| compound | symmetry | system | method | remark | result |
|---|---|---|---|---|---|
| glassy Ga2O3 | - | Ga atom (bonded to 5 O at 1.85 to 2.10 Å) (the higher in coupling of 2 such), undefected host, quenched structure no. 7 | r²SCAN | such values missed their lab check; a learned potential made the glass | quadrupole coupling C_Q of ⁷¹Ga -6.2 MHz; field-gradient asymmetry η 0.60 |
| amorphous In-Ga oxide (In:Ga = 3:1) | - | In atom (neighbours O at 2.10, 2.20, 2.20, 2.20 and 2.39 Å; H at 1.89 Å; nearest metal In at 3.04 Å; 1.89 Å from the defect) at an O vacancy holding one H (charge +1; as H on metal; the missing O was bonded to 3 In and 1 Ga; nearest metals In at 2.1 Å, In at 2.1 Å, Ga at 2.4 Å, In at 2.6 Å and In at 3.6 Å) | r²SCAN | not checked against measurements; a learned potential made the glass; without the cell's charged background, about 0.2 eV higher per unit of positive charge; with the core hole its sign may differ | initial-state In 1s binding-energy shift (relative to its element's mean in the defect-free film) 0.50 eV; initial-state In 1s binding-energy shift (relative to the same atom without the defect) 0.22 eV |
| ZrB2 | P6/mmm, hexagonal | Fe impurity, chemical potentials bounded by the elemental phases or spontaneous vacancy formation, competing compounds not considered | RPBE on r2SCAN geometries | the same calculation in r2SCAN missed its lab check; may not be converged with the cell's size; this route is in doubt | equilibrium activation energy of diffusion by Zr vacancies, from its most stable site (Zr-rich) 10.86 eV; equilibrium activation energy of diffusion by Zr vacancies, from its most stable site (B-rich) 6.53 eV |
| cubic BAs | - | K on the B site | HSE | - | distance from the K atom to its nearest neighbour, As (charge +1) 2.43 Å; displacement of the K atom from the lattice site (charge +1) 0.99 Å; distance from the K atom to its nearest neighbour, As (charge -2) 2.57 Å; displacement of the K atom from the lattice site (charge -2) 0.99 Å |
| gas-phase dissociative ionization e⁻ + CrO2H(NMe2) → CrO2H + NMe2⁺ (rearranged) + 2 e⁻ | - | - | B2GP-PLYP-D3(BJ)//ωB97X-D3(BJ) | not checked against measurements; the double hybrid and the other functionals disagree; spin-contaminated | thermochemical threshold energy at 0 K 11.69 eV |
| Pt(111) (clean surface) | - | O atom (bonded to Mo) of intact adsorbed MoO2Cl2, adsorbed at an areal density of 0.94/nm² | PBEsol ΔSCF on r2SCAN+rVV10 geometries | its lab check passed, but had no case like this; partly dissociated, with a bond stretched by over 18% | core-level O 1s binding energy (from the Fermi level, calibrated to one measured line) 529.69 eV |
| gas-phase abstraction from the aluminum complex Al(N(CH3)2)3 by Br, yielding Al(CH3NCH2)(N(CH3)2)2 and HBr | - | - | collision-limit rate theory on r2SCAN-D4//ωB97X-D3(BJ) | no saddle was found, and the real rate may be far lower; the pair may be trapped as a complex | log10 of an upper bound on the rate constant in cm³ molecule⁻¹ s⁻¹ (100 °C, high-pressure limit) -9.5; log10 of an upper bound on the rate constant in cm³ molecule⁻¹ s⁻¹ (200 °C, high-pressure limit) -9.5; log10 of an upper bound on the rate constant in cm³ molecule⁻¹ s⁻¹ (300 °C, high-pressure limit) -9.4; log10 of an upper bound on the rate constant in cm³ molecule⁻¹ s⁻¹ (400 °C, high-pressure limit) -9.4 |
| the reaction H2* + Cl* → HCl* + H* on Al-terminated γ-TiAl(110) precovered with 11.0 Cl per nm² | - | 1.37 nm² cell | rev-vdW-DF2 | this method missed its lab check on clean surfaces' barriers; the layer has a lower arrangement that the search missed; the barrier may be too high, as the path starts above the reactants' lowest state; the surface itself rearranges; the layer rearranges into a lower form than its reference; may include a further rebuilding of the surface; the layer is metastable | energy of the transition state less that on the clean surface, both relative to the gas 1.22 eV |
| alpha-quartz SiO2 | P3221 | Hf on Si's site next to interstitial O, charge +2, spin 1, about C1 symmetry, nucleus: Si with 4 O at 1.56 to 1.90 Å, 2.73 Å from the atom with the most spin | r2SCAN on HSE06 geometries | - | net spin on the atom (in its Voronoi cell) 0.023 electrons |
| bare rutile GeO2(110) slab | - | etch step Br2(g) → Br (on 1 Ge) + Br (on 1 O) (Br2 breaking its Br-Br bond), in-plane cell area of 1.07 nm² | HSE06-D3(BJ)//r2SCAN+rVV10 | not checked against measurements; sensitive to the slab's thickness | adsorption energy before reaction (negative if bound) -0.74 eV; reaction energy (from the separated reactants to the product) -0.51 eV |
| TaC | Fm-3m, cubic | Be on the Ta site | optB86b-vdW on r2SCAN geometries | not checked against measurements | solution energy (against bulk Be and bulk Ta) 2.84 eV |
| gaseous CuCl(PMe3) | - | name: chloro(trimethylphosphine)copper | G0W0@ωB97X-D3(BJ)//ωB97X-D3(BJ) | not checked against measurements | binding energy of occupied level 7 (counted from the highest, with levels of like energy grouped) 13.0 eV; binding energy of occupied level 8 (counted from the highest, with levels of like energy grouped) 14.8 eV; binding energy of occupied level 9 (counted from the highest, with levels of like energy grouped) 15.2 eV; binding energy of occupied level 10 (counted from the highest, with levels of like energy grouped) 15.9 eV; binding energy of occupied level 11 (counted from the highest, with levels of like energy grouped) 16.4 eV; binding energy of occupied level 12 (counted from the highest, with levels of like energy grouped) 19.0 eV |
| SF6 on Cl-terminated Si(111), all top-layer Si dangling bonds capped by Cl | - | molecularly adsorbed at 0.87 per nm² | r2SCAN+rVV10 | - | net Bader charge on the adsorbate -0.01 e; vacuum level shift on adsorption 0.00 eV |
| the gas-phase silylation CuI + SiH2Cl2 → Cu(SiHCl2) + HI | - | - | CCSD(T)//ωB97X-D3(BJ) | not checked against measurements | reaction enthalpy at 298 K 103.2 kJ/mol |
| hydroxylated monoclinic ZrO2(001), with 7.5 bridging OH per nm² | - | C atom (in C6H16HfN2; bonded to 3 H and N; one of 2 alike) of the adsorbed product of the step O-H* + O-Hf(NEtMe)3* → (O)2Hf(NEtMe)2* + HNEtMe (earlier: Hf(NEtMe)4 binds at O-H and loses NEtMe as HNEtMe), coverage 0.93 per nm² | HSE06 ΔSCF on r2SCAN+rVV10 geometries | not checked against measurements; the product may have lower forms | core-level C 1s binding-energy shift (relative to C bonded to 3 H and N in gaseous Hf(NEtMe)4, a mean over 4 such atoms) -0.07 eV |
| TaN(100) slab (cubic polymorph), initially bare, with F surface coverage of 10.4 atoms per square nanometre | - | reaction HF(g) → F(surface) + 1/2 H2(g), cell area 0.77 nm² | rev-vdW-DF2//r2SCAN+rVV10 | not checked against measurements; r2SCAN+rVV10's magnetism here may be an artefact; the starting surface has a lower form | mean reaction energy (from zero up to this coverage) -1.70 eV |